Calculated properties

Within r²SCAN, huntite-type YSc3B4O12 is found to have a largest longitudinal e of 0.61 C/m², a largest longitudinal d of 7.3 pC/N, a largest shear d of 21.1 pC/N, a size of hydrostatic d of 0.0 pC/N, a largest longitudinal g of 60.0 mV m/N and a largest thickness coupling k2 of 1.1 %. Within r²SCAN, Zr3Ni4Sb2As2 [I-42m] is found to have a largest longitudinal e of 0.12 C/m², a largest longitudinal d of 1.0 pC/N, a largest shear d of 2.3 pC/N, a size of hydrostatic d of 0.0 pC/N, a largest longitudinal g of 4.9 mV m/N and a largest thickness coupling k2 of 0.0 %. tetragonal CuLaBaO4 [I4mm] was studied in r²SCAN and HSE06, where its largest longitudinal e equals 1.98 C/m², its largest longitudinal d equals 18.7 pC/N, its largest shear d equals 17.1 pC/N, its size of hydrostatic d equals 8.5 pC/N, its largest longitudinal g equals 70.6 mV m/N and its largest thickness coupling k2 equals 9.9 %. orthorhombic ZnCdO2 [Pna21] was studied in r²SCAN, where its largest longitudinal e equals 1.45 C/m², its largest longitudinal d equals 23.8 pC/N, its largest shear d equals 32.3 pC/N, its size of hydrostatic d equals 1.5 pC/N, its largest longitudinal g equals 156 mV m/N and its largest thickness coupling k2 equals 11.3 %. orthorhombic KN3H8 [C2221] was studied in r²SCAN+rVV10 and r²SCAN, where its largest longitudinal e equals 0.04 C/m², its largest longitudinal d equals 2.1 pC/N, its largest shear d equals 8.3 pC/N, its size of hydrostatic d equals 0.0 pC/N, its largest longitudinal g equals 42.1 mV m/N and its largest thickness coupling k2 equals 0.1 %. Within r²SCAN, monoclinic Al4Sc2Sr6O15 [C2] is found to have a largest longitudinal e of 0.54 C/m², a largest longitudinal d of 3.3 pC/N, a largest shear d of 5.8 pC/N, a size of hydrostatic d of 2.7 pC/N, a largest longitudinal g of 23.3 mV m/N and a largest thickness coupling k2 of 1.0 %. Within r²SCAN, orthorhombic Li3TaO4 (trilithium tantalate) [Pmn21] is found to have a largest longitudinal e of 1.28 C/m², a largest longitudinal d of 43.9 pC/N, a largest shear d of 45.9 pC/N, a size of hydrostatic d of 14.2 pC/N, a largest longitudinal g of 350 mV m/N and a largest thickness coupling k2 of 29.6 %. Within r²SCAN, orthorhombic Ga5As3S3 [Pmm2] is found to have a largest longitudinal e of 0.30 C/m², a largest longitudinal d of 3.3 pC/N, a largest shear d of 7.1 pC/N, a size of hydrostatic d of 0.6 pC/N, a largest longitudinal g of 30.4 mV m/N and a largest thickness coupling k2 of 0.7 %. InAlAs2 [R3m] was studied in r²SCAN+rVV10 and r²SCAN, where its largest longitudinal e equals 0.06 C/m², its largest longitudinal d equals 0.7 pC/N, its largest shear d equals 1.4 pC/N, its size of hydrostatic d equals 0.1 pC/N, its largest longitudinal g equals 6.4 mV m/N and its largest thickness coupling k2 equals 0.0 %. MgBe2Te3 [Cc] was studied in r²SCAN+rVV10 and r²SCAN, where its largest longitudinal e equals 0.07 C/m², its largest longitudinal d equals 1.0 pC/N, its largest shear d equals 1.6 pC/N, its size of hydrostatic d equals 0.4 pC/N, its largest longitudinal g equals 12.9 mV m/N and its largest thickness coupling k2 equals 0.1 %. Sn2Se3S [Pm] was studied in r²SCAN+rVV10 and r²SCAN, where its largest longitudinal e equals 0.08 C/m², its largest longitudinal d equals 1.7 pC/N, its largest shear d equals 3.1 pC/N, its size of hydrostatic d equals 0.8 pC/N, its largest longitudinal g equals 16.4 mV m/N and its largest thickness coupling k2 equals 0.0 %. Within r²SCAN+rVV10 and r²SCAN, rhombohedral ScCuTe2 [R3m] is found to have a largest longitudinal e of 0.43 C/m², a largest longitudinal d of 9.9 pC/N, a largest shear d of 18.5 pC/N, a size of hydrostatic d of 2.3 pC/N, a largest longitudinal g of 51.1 mV m/N and a largest thickness coupling k2 of 1.1 %.